crystal; symmetry; case; method; remark; highest phonon wavenumber at q = 0 (without LO–TO splitting) [1/cm]
wolframite-type scandium tantalate; P2/c; -3% biaxial strain in the (001) plane; PET-MAD-S 1.6+D3(BJ) (machine-learned potential); without LO-TO splitting; 850